{"compound": "SiO2/4H-SiC structure with polar interfaces", "system": "O vacancy (charge +2; 2.7 Å into the amorphous SiO2 from the interface at the Si face (0001) of 4H-SiC; nearest its centre are Si at 1.3 Å, Si at 1.4 Å and O at 2.3 Å) in a stack", "method": "PBEsol on HSE06 geometries", "remark": "atoms' shifts narrowly missed their lab check; one small model of the interface", "initial-state Si 2p binding energy shift due to the defect, for a single atom 3.8 Å from the defect centre [eV]": 0.76, "initial-state C 1s binding energy shift due to the defect, for a single atom 3.8 Å from the defect centre [eV]": 2.14}